a 2-atom Fe cluster on TiN(111), with a full layer of F in the places of the next N, lowest flat-lying form / r2SCAN+rVV10 (remark: an idealized termination) / shortest Fe-Fe internuclear distance in the cluster: 2.17 Å / d<sub>min</sub> to surface F: 2.05 Å / net Bader charge of the cluster: 0.87 e / Σm_Hirshfeld over the cluster atoms (spin only): 6.9 Bohr magnetons / cluster–support adhesion energy, E<sub>adh</sub> (gas-phase cluster fixed in the adsorbed geometry as reference, positive for binding): 0.59 eV